Simulation summary

LDA predicts that CdPbI4 (P3m1, #156) (+1.2% equibiaxial strain in (0001)) has a wavenumber of the lowest-lying optical phonon at the Brillouin zone centre (negative if imaginary) of 16.61 1/cm.
rev-vdW-DF2 gives SnCdO2 (P4mm, #99) a wavenumber of the lowest-lying optical phonon at the Brillouin zone centre (negative if imaginary) of 111.7 1/cm.
PET-MAD-S 1.6+D3(BJ) (machine-learned potential) gives Al2Ga3InP6 (R3, #146) a wavenumber of the lowest-lying optical phonon at the Brillouin zone centre (negative if imaginary) of 74.49 1/cm.
PBEsol gives Ca2BaF6 (P-3m1, #164) a wavenumber of the lowest-lying optical phonon at the Brillouin zone centre (negative if imaginary) of 80.89 1/cm.
revPBE+D3(BJ) gives PbLi3 (Fm-3m, #225) a wavenumber of the lowest-lying optical phonon at the Brillouin zone centre (negative if imaginary) of 234.4 1/cm.
BLYP gives layered lithium cobalt oxide (R-3m, #166) (-1% equibiaxial strain in (11-20)) a wavenumber of the lowest-lying optical phonon at the Brillouin zone centre (negative if imaginary) of 217.3 1/cm.
rVV10 gives FeVP2S6 (C2, #5) a wavenumber of the lowest-lying optical phonon at the Brillouin zone centre (negative if imaginary) of 47.12 1/cm.
PET-OMat-S (machine-learned potential) predicts that In2GaBSb4 (Pm) has a wavenumber of the lowest-lying optical phonon at the Brillouin zone centre (negative if imaginary) of 35.37 1/cm.